## amorphous InGaZnO4, O atom (bonded to 1 In and 2 Ga; 2.88 Å from the defect) at an O vacancy holding one H (charge -1; as H on metal; the missing O was bonded to 1 Ga and 3 Zn; nearest metals Zn at 1.8 Å, Zn at 1.9 Å, Zn at 2.0 Å, Ga at 3.0 Å and In at 3.3 Å)
DFT (r2SCAN) results
remark: not checked against measurements; a learned potential made the glass; it may ionize in a larger cell; metals trap two of the electrons, and in HSE06 such forms are almost never as stable as charge +1; without the cell's charged background, about 0.2 eV higher per unit of positive charge; with the core hole its sign may differ
initial-state contribution to the O 1s binding energy shift from the average over O atoms in the defect-free film: -0.20 eV
initial-state O 1s core-level shift (CLS) from the same atom's binding energy in the pristine structure: 0.09 eV